According to mBJ, Sr2CaO3 in P-3m1 has a calculated band gap of 4.9 eV.
At the HSE level, Nd2Ir3Pt in R-3m shows a calculated band gap of 0.0 eV.
At the optPBE-vdW level, rhombohedral In4Ga3Sb7 in R3m shows a calculated band gap of 0.0 eV.
According to B3LYP, triclinic ZnTlAlSe3Te in P1 (-1.5% (001) biaxial strain) has a calculated band gap of 1.5 eV.
According to HSE12s, tetragonal Pt4CuAl3 in P4/mmm (at the lattice parameters of Ni4CuAl3) has a calculated band gap of 0.0 eV.
At the MS2 level, AgPt2Ga in I4/mmm (on the lattice of MgPt2Ga) shows a calculated band gap of 0.0 eV.
At the HSE level, rhombohedral Cr4Te3Se5 in R3 shows a calculated band gap of 0.0 eV.
At the HSE level, orthorhombic LiAgS in Cmme shows a calculated band gap of 2.7 eV.
At the HSE level, tetragonal Ti2As3S in P4mm shows a calculated band gap of 0.0 eV.
At the HSE level, monoclinic HgZn2S3 in Cm shows a calculated band gap of 1.7 eV.
According to HSE, tetragonal Y2La4Pd3Pt3 in I4/mmm has a calculated band gap of 0.0 eV.
According to RS-DDH, HfAs2O6F2 in P-3m1 has a calculated band gap of 7.8 eV.
According to r²SCAN, rhombohedral RbIBr2 in R-3m (at the lattice parameters of CsIBr2) has a calculated band gap of 2.1 eV.
According to DFT-LDA, triclinic AgZnGaTe3 in P1 (remark: doubtful: the gap is so narrow that the bands may be crossed or inverted) has a calculated band gap of 0.1 eV.
According to PBEsol+DMFT, rhombohedral GeMoTe3 in R-3 has a calculated band gap of 0.4 eV.
According to r2SCAN+D3(BJ)-ATM, SrAgSCl in P4/nmm (-2.4% uniaxial strain along [001]) has a calculated band gap of 1.7 eV.